Calculated properties

PBE gives Ga₃As₂Sb [P3m1] (+1% biaxial strain in the (0001) plane) a V/N of 26 Å3/atom.